{"compound": "paratellurite-type TeO2(101)–Pt(111) interface", "method": "r²SCAN+rVV10 with HSE06 band edges", "electron barrier height [eV]": 2.14}
{"compound": "B1 LaBi(100) on top of tetragonal AlInP2(112) [zincblende (110)]", "method": "r²SCAN+rVV10 with HSE06 band edges", "remark": "this method failed a lab check: a barrier's change between two metals on one substrate", "electron barrier height [eV]": 0.93, "hole barrier height [eV]": 1.26}
{"compound": "junction between Ca0.5Sr0.5TiO3 and LaAlO3 on BiAlO3(001)", "method": "a dielectric-dependent hybrid + SOC", "remark": "this method failed a lab check: barrier for electrons", "conduction-band edge of LaAlO3 above that of Ca0.5Sr0.5TiO3 [eV]": 1.743}
{"compound": "Gd3Si5 on diamond(001)", "method": "DFT-r2SCAN", "interface energy [J/m²]": 3.81}
{"compound": "amorphous Mg0.9Zn0.1O1 on 4H-SiC", "method": "DFT-r2SCAN", "remark": "a learned potential made the glass", "volumetric mass density of the gate dielectric [g/cm3]": 3.259, "insulator ε∞": 3.014}
{"compound": "P4/mmm NbRu(111) on Cmc21 Cs2S3(110)", "method": "r²SCAN+rVV10 with HSE06 band edges", "remark": "this method failed a lab check: a barrier's change between two metals on one substrate", "electron barrier height [eV]": 1.77, "hole barrier height [eV]": 0.65}
{"compound": "trigonal ZrS2(0001) with a rhombohedral AlF3(0001) overlayer", "method": "r²SCAN+rVV10 with HSE06 band edges", "valence-band edge of AlF3 above that of ZrS2 [eV]": -7.54, "conduction-band edge of AlF3 above that of ZrS2 [eV]": 1.54}
{"compound": "arsenic in silver at 400 K", "method": "DFT-r2SCAN", "grain-boundary segregation free energy ΔG_seg [eV]": -0.259, "lowest site segregation energy ΔE_seg [eV]": -0.535, "ΔV per solute atom [Å³]": 1.895}
{"compound": "hexagonal MoN(10-10) on top of cubic Si(110)", "method": "r²SCAN+rVV10 with HSE06 band edges", "remark": "this method failed a lab check: a barrier's change between two metals on one substrate", "electron barrier height [eV]": 0.25, "hole barrier height [eV]": 0.87}
{"compound": "cubic ZrRu(110) with a TiSi2(010) (Cmcm) overlayer", "method": "r²SCAN+rVV10", "work of separation (WoS) [J/m²]": 3.90, "minimum atom–atom distance between film and substrate [Å]": 2.40, "ΔΦ (TiSi2 relative to ZrRu) [eV]": 0.97}
{"compound": "tugarinovite-type MoO2(−101)–Cu3Au(111) interface", "method": "r²SCAN+rVV10", "interfacial cleavage energy [J/m²]": 0.91, "work of adhesion Wad (at most 2γ_metal) [J/m²]": 0.91, "Young–Dupré contact angle [degrees]": 116, "separation between the metal and substrate slabs [Å]": 1.44}
{"compound": "monoclinic Cu6Sn5(100) with a cubic NiAl(110) overlayer", "method": "r²SCAN+rVV10", "work of separation (WoS) [J/m²]": 2.15, "minimum atom–atom distance between film and substrate [Å]": 2.39, "ΔΦ (NiAl relative to Cu6Sn5) [eV]": 0.36}
{"compound": "SnO2-terminated cubic perovskite-type BaSnO3(001)–Cu(111) interface", "method": "r²SCAN+rVV10", "separation between the metal and substrate slabs [Å]": 2.14}
{"compound": "skutterudite IrAs3(110) with a B3 AlSb(110) overlayer", "method": "r²SCAN+rVV10", "work of separation (WoS) [J/m²]": 1.69, "minimum atom–atom distance between film and substrate [Å]": 2.50, "interfacial dipole energy [eV]": 0.24}
{"compound": "WSi2N4 monolayer supported on Pt3Sn(111)", "method": "r²SCAN+rVV10", "unrelaxed work of separation W_sep [J/m²]": 0.498, "sheet-to-surface distance [Å]": 3.184, "contact work function [eV]": 5.226, "sheet-induced vacuum level shift [eV]": -1.045}
{"compound": "PtIn2 on β-Ga2O3(-201)", "method": "DFT-r2SCAN", "interface energy [J/m²]": 1.20}
{"compound": "junction between Sr0.5Pb0.5Zr0.5Hf0.5O3 and KNbO3 on KNbO3(001)", "method": "a dielectric-dependent hybrid + SOC", "remark": "this method failed a lab check: barrier for electrons", "conduction-band edge of KNbO3 above that of Sr0.5Pb0.5Zr0.5Hf0.5O3 [eV]": -1.831}
{"compound": "Nb3La–a-HfO2 interface", "method": "DFT-r2SCAN", "remark": "a learned potential made the glass; this method failed a lab check: effective work function on HfO₂", "metal gate effective work function [eV]": 3.377}
{"compound": "rhombohedral AlF3(10-11) with a hexagonal K3As(0001) overlayer", "method": "r²SCAN+rVV10", "work of separation (WoS) [J/m²]": 0.62, "minimum atom–atom distance between film and substrate [Å]": 2.35, "interfacial dipole energy [eV]": -3.16}
{"compound": "tetragonal ZnSnP2(110) with a hexagonal Pt2Si3(0001) overlayer", "method": "r²SCAN+rVV10", "minimum atom–atom distance between film and substrate [Å]": 2.35, "interfacial dipole energy [eV]": -0.36}
{"compound": "Cl as an interstitial at the interface of TiN(001) on Si(001)", "system": "0.67×10¹⁴ per cm²", "method": "DFT-r2SCAN", "remark": "the contact is strongly strained; an idealized interface; this method failed its lab check", "ΔE_seg (bulk Si → interface) [eV]": -3.20, "impurity segregation energy (interface minus bulk TiN) [eV]": -10.28}
{"compound": "Cmcm ZrGe2(010) on P42/nmc HfO2(100)", "method": "r²SCAN+rVV10", "minimum atom–atom distance between film and substrate [Å]": 2.08, "interfacial dipole energy [eV]": 1.18}
{"compound": "triclinic HfZrO4(101) [baddeleyite (-101)] with an orthorhombic Mo2C(010) overlayer", "method": "r²SCAN+rVV10", "remark": "this method failed a lab check: work of separation", "work of separation (WoS) [J/m²]": 2.26}
{"compound": "GaTe monolayer supported on Nb2CS2", "method": "r²SCAN+rVV10 with HSE06 band edges", "remark": "this method failed a lab check: a barrier's change between two contacts, against spectra", "electron barrier height [eV]": 1.776, "hole barrier height [eV]": 0.346}